Computed values

MnSn4 (space group Fmmm); optPBE-vdW; energy of formation 0.1 eV per atom